At the r²SCAN level, Ag3Pd3Sn2 [#6] shows a DOS near E_F (about ±0.2 eV) of 0.329 states/eV per atom.

According to PBEsol+SOC, a two-dimensional crystal of TaS2 (+0.75% in-plane biaxial strain) has a DOS near E_F (about ±0.2 eV) of 0.516 states/eV per atom.

At the GGA-PBE level, hexagonal Pt2Si (external pressure of 5 GPa) shows a DOS near E_F (about ±0.2 eV) of 0.212 states/eV per atom.

According to optB88-vdW, CaF2-type NiSi2 (+2% biaxial strain parallel to (110)) has a DOS near E_F (about ±0.2 eV) of 0.299 states/eV per atom and a Fermi-surface average of v_F of 6.720 10⁵ m/s.

According to GGA-PBE, Au4In3Sn [#25] has a DOS near E_F (about ±0.2 eV) of 0.315 states/eV per atom.

According to LDA (VWN), WCrAs2Cl2 [#187] has a DOS near E_F (about ±0.2 eV) of 0.794 states/eV per atom and a highest spin moment of any atom of 0.003 Bohr magnetons.

According to WC, WTa3N4 [#164] has a DOS near E_F (about ±0.2 eV) of 0.237 states/eV per atom.

At the r²SCAN level, ZrPt2NiGe4 [#6] (uniaxial strain ∥ [010]: +2%) shows a DOS near E_F (about ±0.2 eV) of 0.472 states/eV per atom.

According to r²SCAN, Ti6GaSb [#187] has a DOS near E_F (about ±0.2 eV) of 0.938 states/eV per atom.

According to LDA, WReS2Te2 [#156] has a DOS near E_F (about ±0.2 eV) of 0.437 states/eV per atom.

According to GGA-PBEsol, Co3Ni3Cu2 [#25] (+2% biaxial (100) strain at constant perpendicular cell length) has a DOS near E_F (about ±0.2 eV) of 1.133 states/eV per atom, a degree of spin polarisation around E_F of -69.28 %, a highest spin moment of any atom of 1.694 Bohr magnetons and a mean biaxial stress (tension positive) of 8.843 GPa.

According to RPBE, Ni2AgCuAl2 [#38] (+3.6% biaxial strain parallel to (001)) has a DOS near E_F (about ±0.2 eV) of 0.407 states/eV per atom.

At the GGA-PBEsol level, CaTl2Sn [#123] shows a DOS near E_F (about ±0.2 eV) of 0.518 states/eV per atom.

At the TPSS level, PbBi [C2/m] shows a DOS near E_F (about ±0.2 eV) of 0.542 states/eV per atom.

At the r²SCAN level, a sheet of NbSe2 shows a DOS near E_F (about ±0.2 eV) of 0.897 states/eV per atom.

At the vdW-DF-C09 level, B1 SiC shows a DOS near E_F (about ±0.2 eV) of 0.161 states/eV per atom, a Fermi-surface average of v_F of 5.415 10⁵ m/s and an energy per atom referenced to the R-3m structure of -58.64 meV/atom.

At the LDA level, LiSb2 [Cmcm] (+1.5% biaxial strain in the (100) plane) shows a DOS near E_F (about ±0.2 eV) of 0.338 states/eV per atom.

At the optB88-vdW level, SnP3 [R-3m] (+4.5% uniaxial strain along [0001]) shows a DOS near E_F (about ±0.2 eV) of 0.230 states/eV per atom, a strain-induced change in total energy of 4.036 meV/atom and a longitudinal stress in uniaxial tension (+) or compression (−) of 1.291 GPa.

According to GGA-PBEsol, SnGe [#51] (uniaxial strain ∥ [100]: -0.8%) (remark: doubtful) has a DOS near E_F (about ±0.2 eV) of 0.098 states/eV per atom.

At the GFN1-xTB (tight binding) level, PbSi4C3Ge2 [P3m1] shows a DOS near E_F (about ±0.2 eV) of 0.155 states/eV per atom.

At the AM05+U level, Sr2NbTiO6 [#123] (-1.5% biaxial strain parallel to (001)) shows a DOS near E_F (about ±0.2 eV) of 0.186 states/eV per atom.

According to GGA-PBEsol, AgGaSe2 [#156] (keeping the AgInSe2 lattice) has a DOS near E_F (about ±0.2 eV) of 0.267 states/eV per atom.

According to r2SCAN+rVV10, FePt [#166] has a DOS near E_F (about ±0.2 eV) of 0.708 states/eV per atom, a Fermi-surface average of v_F of 4.912 10⁵ m/s, a degree of spin polarisation around E_F of -53.83 % and a highest spin moment of any atom of 3.072 Bohr magnetons. Measurements on FePt (chemically ordered) find an ordered moment of 2.8 μB (for Fe, neutron diffraction).

At the LDA level, ZrTi3Si4 [#25] (remark: doubtful: it relaxed to a cell whose proportions differ from the given one's by over 8%) shows a DOS near E_F (about ±0.2 eV) of 0.545 states/eV per atom.